{"formula": "VRu2Rh8", "sg": "C2/m", "xc": "r2SCAN meta-GGA", "V 3d PDOS at EF (states/eV/V atom)": 1.01, "Ru 4d PDOS at EF (states/eV/Ru atom)": 1.31, "Rh 4d PDOS at EF (states/eV/Rh atom)": 0.87}
{"formula": "cubic CsHgCl3", "sg": "Pm-3m", "xc": "r2SCAN+rVV10", "Hg 5d PDOS at EF (states/eV/Hg atom)": 0.037, "Cl 3p PDOS at EF (states/eV/Cl atom)": 0.049}
{"formula": "MgHf2Rh3", "sg": "P4/mmm", "xc": "r2SCAN meta-GGA", "Hf 5d PDOS at EF (states/eV/Hf atom)": 0.40, "Rh 4d PDOS at EF (states/eV/Rh atom)": 0.43}
{"formula": "Pd6InO8", "sg": "Fm-3m", "xc": "r2SCAN meta-GGA", "Pd 4d PDOS at EF (states/eV/Pd atom)": 0.75, "In 5s PDOS at EF (states/eV/In atom)": 0.00, "In 5p PDOS at EF (states/eV/In atom)": 0.011, "O 2p PDOS at EF (states/eV/O atom)": 0.17}
{"formula": "MgAg2Bi", "sg": "P4/mmm", "xc": "r2SCAN meta-GGA", "Ag 4d PDOS at EF (states/eV/Ag atom)": 0.024, "Bi 6s PDOS at EF (states/eV/Bi atom)": 0.031, "Bi 6p PDOS at EF (states/eV/Bi atom)": 0.41}
{"formula": "Hf2CuBi", "sg": "P21/m", "xc": "r2SCAN meta-GGA", "Hf 5d PDOS at EF (states/eV/Hf atom)": 0.95, "Cu 3d PDOS at EF (states/eV/Cu atom)": 0.17, "Bi 6s PDOS at EF (states/eV/Bi atom)": 0.008, "Bi 6p PDOS at EF (states/eV/Bi atom)": 0.12}
{"formula": "YNbCo4B4", "sg": "P4/mmm", "xc": "r2SCAN meta-GGA", "Y 4d PDOS at EF (states/eV/Y atom)": 0.41, "Nb 4d PDOS at EF (states/eV/Nb atom)": 1.17, "Co 3d PDOS at EF (states/eV/Co atom)": 0.85, "B 2p PDOS at EF (states/eV/B atom)": 0.17}
{"formula": "Ca3Ni6P5", "sg": "Pmmn", "xc": "r2SCAN meta-GGA", "Ca 3d PDOS at EF (states/eV/Ca atom)": 0.32, "Ni 3d PDOS at EF (states/eV/Ni atom)": 0.76, "P 3p PDOS at EF (states/eV/P atom)": 0.48}